HSE06 predicts that interstitial Ag in cubic Sc2O3 (Ia-3) (in the lowest form on its migration path) (remark: a rival form or path lies close; not checked against measurements) has a minimum eigenvalue of the elastic dipole tensor P(q = +1), electron chemical potential at the VBM (positive for a defect that expands the host) of 14.0 eV, an elastic dipole tensor, middle principal component, q = +1, E<sub>F</sub> at VBM, positive if the defect expands the lattice of 17.6 eV and a largest elastic dipole eigenvalue at charge +1, Fermi energy at the valence-band maximum (positive if the lattice expands) of 17.6 eV. HSE06 predicts that S<sub>N</sub>–V<sub>N</sub> in GaN (ground-state configuration in each charge state) (remark: not checked against measurements) has a minimum eigenvalue of the elastic dipole tensor P(q = +1), electron chemical potential at the VBM (positive for a defect that expands the host) of 9.5 eV, an elastic dipole tensor, middle principal component, q = +1, E<sub>F</sub> at VBM, positive if the defect expands the lattice of 12.2 eV and a largest elastic dipole eigenvalue at charge +1, Fermi energy at the valence-band maximum (positive if the lattice expands) of 19.9 eV. r²SCAN predicts that Ca on Al's site next to N on O's site in α-Al2O3 (R-3c) (in its lowest form at each charge) (remark: not checked against measurements) has a lowest principal value of the force dipole tensor at defect charge q = 0 (positive when it dilates the crystal) of 17.2 eV, a middle principal value of the elastic dipole tensor P<sub>ij</sub> at q = 0 (positive = expands the crystal) of 21.9 eV and an elastic dipole tensor, max. principal value (q = 0, > 0 for expansion) of 30.6 eV. DD-r2SCAN predicts that Na<sub>Cd</sub>–V<sub>Cd</sub> in CdTe (ground-state configuration in each charge state) (remark: the pair may not be bound; not checked against measurements) has a minimum eigenvalue of the elastic dipole tensor P(q = -3), electron chemical potential at the VBM (positive for a defect that expands the host) of -5.2 eV, an elastic dipole tensor, middle principal component, q = -3, E<sub>F</sub> at VBM, positive if the defect expands the lattice of -5.1 eV and a largest elastic dipole eigenvalue at charge -3, Fermi energy at the valence-band maximum (positive if the lattice expands) of -4.8 eV. HSE06 gives Mg on Si's site next to interstitial H in 4H-SiC (P63mc) (in its lowest form at each charge) (remark: not checked against measurements) a minimum eigenvalue of the elastic dipole tensor P(q = -1), electron chemical potential at the VBM (positive for a defect that expands the host) of 10.7 eV, an elastic dipole tensor, middle principal component, q = -1, E<sub>F</sub> at VBM, positive if the defect expands the lattice of 15.2 eV and a largest elastic dipole eigenvalue at charge -1, Fermi energy at the valence-band maximum (positive if the lattice expands) of 18.0 eV. HSE06 gives interstitial Pd in anatase TiO2 (I41/amd) (in the lowest form on its migration path) (remark: not checked against measurements) a minimum eigenvalue of the elastic dipole tensor P(q = +2), electron chemical potential at the VBM (positive for a defect that expands the host) of 10.4 eV, an elastic dipole tensor, middle principal component, q = +2, E<sub>F</sub> at VBM, positive if the defect expands the lattice of 14.7 eV and a largest elastic dipole eigenvalue at charge +2, Fermi energy at the valence-band maximum (positive if the lattice expands) of 14.7 eV. DD-r2SCAN gives Cu<sub>Ga</sub>–Si<sub>Ga</sub> in GaAs (ground-state configuration in each charge state) a lowest principal value of the force dipole tensor at defect charge q = 0 (positive when it dilates the crystal) of -8.0 eV, a middle principal value of the elastic dipole tensor P<sub>ij</sub> at q = 0 (positive = expands the crystal) of -2.4 eV and an elastic dipole tensor, max. principal value (q = 0, > 0 for expansion) of -1.4 eV. r²SCAN predicts that Al<sub>Si</sub>–Ga<sub>Si</sub> in alpha-quartz SiO<sub>2</sub> (P3<sub>2</sub>21, #154) (ground-state configuration in each charge state) (remark: the supercell may bias an open shell's anisotropy; not checked against measurements) has a minimum eigenvalue of the elastic dipole tensor P(q = -1), electron chemical potential at the VBM (positive for a defect that expands the host) of 0.6 eV, an elastic dipole tensor, middle principal component, q = -1, E<sub>F</sub> at VBM, positive if the defect expands the lattice of 3.8 eV and a largest elastic dipole eigenvalue at charge -1, Fermi energy at the valence-band maximum (positive if the lattice expands) of 7.5 eV. r²SCAN gives N<sub>O</sub>–N<sub>O</sub> in HfZrO<sub>4</sub> (Pc, #7) (atomically ordered alloy, global-minimum geometry for each charge state q) (remark: the supercell may bias an open shell's anisotropy; not checked against measurements) a minimum eigenvalue of the elastic dipole tensor P(q = +3), electron chemical potential at the VBM (positive for a defect that expands the host) of 10.7 eV, an elastic dipole tensor, middle principal component, q = +3, E<sub>F</sub> at VBM, positive if the defect expands the lattice of 13.3 eV and a largest elastic dipole eigenvalue at charge +3, Fermi energy at the valence-band maximum (positive if the lattice expands) of 23.0 eV. DD-r2SCAN predicts that Li<sub>Mg</sub>–Ti<sub>Mg</sub> in MgO (ground-state configuration in each charge state) (remark: the supercell may bias an open shell's anisotropy; not checked against measurements) has a minimum eigenvalue of the elastic dipole tensor P(q = -1), electron chemical potential at the VBM (positive for a defect that expands the host) of 3.8 eV, an elastic dipole tensor, middle principal component, q = -1, E<sub>F</sub> at VBM, positive if the defect expands the lattice of 4.4 eV and a largest elastic dipole eigenvalue at charge -1, Fermi energy at the valence-band maximum (positive if the lattice expands) of 6.3 eV. r²SCAN gives C<sub>N</sub>–Y<sub>Al</sub> in AlN (ground-state configuration in each charge state) (remark: not checked against measurements) a lowest principal value of the force dipole tensor at defect charge q = 0 (positive when it dilates the crystal) of 13.4 eV, a middle principal value of the elastic dipole tensor P<sub>ij</sub> at q = 0 (positive = expands the crystal) of 24.6 eV and an elastic dipole tensor, max. principal value (q = 0, > 0 for expansion) of 24.6 eV. DD-r2SCAN predicts that Ge on Zr's site next to Ti on Zr's site in monoclinic ZrO2 (P21/c) (in its lowest form at each charge) (remark: not checked against measurements) has a minimum eigenvalue of the elastic dipole tensor P(q = -2), electron chemical potential at the VBM (positive for a defect that expands the host) of -1.7 eV, an elastic dipole tensor, middle principal component, q = -2, E<sub>F</sub> at VBM, positive if the defect expands the lattice of 5.2 eV and a largest elastic dipole eigenvalue at charge -2, Fermi energy at the valence-band maximum (positive if the lattice expands) of 12.3 eV. HSE06 predicts that Cl<sub>O</sub>–Cl<sub>O</sub> in cuprite Cu<sub>2</sub>O (ground-state configuration in each charge state) (remark: the supercell may bias an open shell's anisotropy; not checked against measurements) has a minimum eigenvalue of the elastic dipole tensor P(q = +1), electron chemical potential at the VBM (positive for a defect that expands the host) of 7.3 eV, an elastic dipole tensor, middle principal component, q = +1, E<sub>F</sub> at VBM, positive if the defect expands the lattice of 11.0 eV and a largest elastic dipole eigenvalue at charge +1, Fermi energy at the valence-band maximum (positive if the lattice expands) of 15.4 eV. HSEsol predicts that Os<sub>Zn</sub> in ZnO (ground-state configuration in each charge state) (remark: not checked against measurements) has a minimum eigenvalue of the elastic dipole tensor P(q = +3), electron chemical potential at the VBM (positive for a defect that expands the host) of 12.1 eV, an elastic dipole tensor, middle principal component, q = +3, E<sub>F</sub> at VBM, positive if the defect expands the lattice of 19.1 eV and a largest elastic dipole eigenvalue at charge +3, Fermi energy at the valence-band maximum (positive if the lattice expands) of 19.4 eV. HSE06 gives Al<sub>La</sub>–Ge<sub>La</sub> in A-type La<sub>2</sub>O<sub>3</sub> (ground-state configuration in each charge state) (remark: not checked against measurements) a minimum eigenvalue of the elastic dipole tensor P(q = -1), electron chemical potential at the VBM (positive for a defect that expands the host) of -17.8 eV, an elastic dipole tensor, middle principal component, q = -1, E<sub>F</sub> at VBM, positive if the defect expands the lattice of -12.3 eV and a largest elastic dipole eigenvalue at charge -1, Fermi energy at the valence-band maximum (positive if the lattice expands) of 1.4 eV. r²SCAN gives Al<sub>Ge</sub>–V<sub>O</sub> in α-quartz GeO<sub>2</sub> (P3<sub>1</sub>21, #152) (ground-state configuration in each charge state) (remark: not checked against measurements) a minimum eigenvalue of the elastic dipole tensor P(q = +1), electron chemical potential at the VBM (positive for a defect that expands the host) of -9.8 eV, an elastic dipole tensor, middle principal component, q = +1, E<sub>F</sub> at VBM, positive if the defect expands the lattice of 0.5 eV and a largest elastic dipole eigenvalue at charge +1, Fermi energy at the valence-band maximum (positive if the lattice expands) of 5.2 eV. r²SCAN predicts that Y<sub>Hf</sub>–V<sub>O</sub> in tetragonal HfSiO<sub>4</sub> (I4<sub>1</sub>/amd, #141) (ground-state configuration in each charge state) (remark: not checked against measurements) has a minimum eigenvalue of the elastic dipole tensor P(q = +1), electron chemical potential at the VBM (positive for a defect that expands the host) of 6.2 eV, an elastic dipole tensor, middle principal component, q = +1, E<sub>F</sub> at VBM, positive if the defect expands the lattice of 10.6 eV and a largest elastic dipole eigenvalue at charge +1, Fermi energy at the valence-band maximum (positive if the lattice expands) of 19.1 eV. HSE06 predicts that S<sub>i</sub> in AlAs (in the lowest-energy configuration along its migration path) (remark: not checked against measurements) has a lowest principal value of the force dipole tensor at defect charge q = 0 (positive when it dilates the crystal) of 3.4 eV, a middle principal value of the elastic dipole tensor P<sub>ij</sub> at q = 0 (positive = expands the crystal) of 7.1 eV and an elastic dipole tensor, max. principal value (q = 0, > 0 for expansion) of 18.2 eV. DD-r2SCAN predicts that Sb<sub>i</sub> in sinoite (Si<sub>2</sub>N<sub>2</sub>O) (in the lowest-energy configuration along its migration path) (remark: a rival form or path lies close; not checked against measurements) has a minimum eigenvalue of the elastic dipole tensor P(q = -1), electron chemical potential at the VBM (positive for a defect that expands the host) of 9.5 eV, an elastic dipole tensor, middle principal component, q = -1, E<sub>F</sub> at VBM, positive if the defect expands the lattice of 13.2 eV and a largest elastic dipole eigenvalue at charge -1, Fermi energy at the valence-band maximum (positive if the lattice expands) of 38.8 eV. r²SCAN gives Cl<sub>O</sub>–Mg<sub>Ga</sub> in monoclinic Ga<sub>2</sub>O<sub>3</sub> (ground-state configuration in each charge state) (remark: not checked against measurements) a lowest principal value of the force dipole tensor at defect charge q = 0 (positive when it dilates the crystal) of 11.8 eV, a middle principal value of the elastic dipole tensor P<sub>ij</sub> at q = 0 (positive = expands the crystal) of 13.2 eV and an elastic dipole tensor, max. principal value (q = 0, > 0 for expansion) of 16.7 eV. r²SCAN gives Au<sub>Si</sub>–Se<sub>Si</sub> in Si (ground-state configuration in each charge state) a lowest principal value of the force dipole tensor at defect charge q = 0 (positive when it dilates the crystal) of -0.3 eV, a middle principal value of the elastic dipole tensor P<sub>ij</sub> at q = 0 (positive = expands the crystal) of 7.2 eV and an elastic dipole tensor, max. principal value (q = 0, > 0 for expansion) of 8.5 eV. DD-r2SCAN gives Nb<sub>Hf</sub>–S<sub>O</sub> in monoclinic HfO<sub>2</sub> (ground-state configuration in each charge state) (remark: not checked against measurements) a minimum eigenvalue of the elastic dipole tensor P(q = +1), electron chemical potential at the VBM (positive for a defect that expands the host) of -7.3 eV, an elastic dipole tensor, middle principal component, q = +1, E<sub>F</sub> at VBM, positive if the defect expands the lattice of 1.4 eV and a largest elastic dipole eigenvalue at charge +1, Fermi energy at the valence-band maximum (positive if the lattice expands) of 17.4 eV. DD-r2SCAN predicts that Ge<sub>Y</sub>–Hf<sub>Y</sub> in C-type Y<sub>2</sub>O<sub>3</sub> (ground-state configuration in each charge state) (remark: not checked against measurements) has a minimum eigenvalue of the elastic dipole tensor P(q = -2), electron chemical potential at the VBM (positive for a defect that expands the host) of -3.3 eV, an elastic dipole tensor, middle principal component, q = -2, E<sub>F</sub> at VBM, positive if the defect expands the lattice of 7.1 eV and a largest elastic dipole eigenvalue at charge -2, Fermi energy at the valence-band maximum (positive if the lattice expands) of 8.2 eV. DD-r2SCAN gives Se on P's site next to a vacancy of In in zinc-blende InP (F-43m) (in its lowest form at each charge) a minimum eigenvalue of the elastic dipole tensor P(q = -1), electron chemical potential at the VBM (positive for a defect that expands the host) of -7.3 eV, an elastic dipole tensor, middle principal component, q = -1, E<sub>F</sub> at VBM, positive if the defect expands the lattice of -3.4 eV and a largest elastic dipole eigenvalue at charge -1, Fermi energy at the valence-band maximum (positive if the lattice expands) of -3.3 eV. HSEsol predicts that Zn<sub>In</sub>–H<sub>i</sub> in c-In<sub>2</sub>O<sub>3</sub> (ground-state configuration in each charge state) (remark: the supercell may bias an open shell's anisotropy; not checked against measurements) has a minimum eigenvalue of the elastic dipole tensor P(q = +1), electron chemical potential at the VBM (positive for a defect that expands the host) of -2.8 eV, an elastic dipole tensor, middle principal component, q = +1, E<sub>F</sub> at VBM, positive if the defect expands the lattice of -0.4 eV and a largest elastic dipole eigenvalue at charge +1, Fermi energy at the valence-band maximum (positive if the lattice expands) of 3.2 eV. DD-r2SCAN predicts that C<sub>N</sub>–Mg<sub>B</sub> in c-BN (ground-state configuration in each charge state) (remark: not checked against measurements) has a minimum eigenvalue of the elastic dipole tensor P(q = -1), electron chemical potential at the VBM (positive for a defect that expands the host) of 24.7 eV, an elastic dipole tensor, middle principal component, q = -1, E<sub>F</sub> at VBM, positive if the defect expands the lattice of 32.5 eV and a largest elastic dipole eigenvalue at charge -1, Fermi energy at the valence-band maximum (positive if the lattice expands) of 32.5 eV. r²SCAN predicts that Ca<sub>La</sub>–Ca<sub>La</sub> in rhombohedral perovskite LaAlO<sub>3</sub> (ground-state configuration in each charge state) (remark: rough, as the host's stress is far from linear; not checked against measurements) has a lowest principal value of the force dipole tensor at defect charge q = 0 (positive when it dilates the crystal) of -8.3 eV, a middle principal value of the elastic dipole tensor P<sub>ij</sub> at q = 0 (positive = expands the crystal) of 1.7 eV and an elastic dipole tensor, max. principal value (q = 0, > 0 for expansion) of 3.0 eV. HSE06 predicts that Sb<sub>Sn</sub>–V<sub>Sn</sub> in rutile SnO<sub>2</sub> (ground-state configuration in each charge state) (remark: not checked against measurements) has a minimum eigenvalue of the elastic dipole tensor P(q = -3), electron chemical potential at the VBM (positive for a defect that expands the host) of 5.7 eV, an elastic dipole tensor, middle principal component, q = -3, E<sub>F</sub> at VBM, positive if the defect expands the lattice of 8.7 eV and a largest elastic dipole eigenvalue at charge -3, Fermi energy at the valence-band maximum (positive if the lattice expands) of 8.7 eV. HSE06 gives C<sub>Ge</sub>–In<sub>Ge</sub> in Ge (ground-state configuration in each charge state) a minimum eigenvalue of the elastic dipole tensor P(q = -1), electron chemical potential at the VBM (positive for a defect that expands the host) of -8.3 eV, an elastic dipole tensor, middle principal component, q = -1, E<sub>F</sub> at VBM, positive if the defect expands the lattice of -8.3 eV and a largest elastic dipole eigenvalue at charge -1, Fermi energy at the valence-band maximum (positive if the lattice expands) of -6.2 eV. RPBE predicts that W<sub>Ta</sub>–V<sub>Ta</sub> in theta-TaN (in the lowest-energy configuration along its migration path) (remark: a rival form or path lies close; not checked against measurements) has a minimum principal component of the elastic dipole tensor (positive = expansive) of -22.2 eV, a middle principal value of the elastic dipole tensor P<sub>ij</sub> (positive = expands the crystal) of -6.0 eV and a highest principal component of the elastic dipole tensor, P<sub>max</sub> (positive for expansion of the host) of -5.8 eV.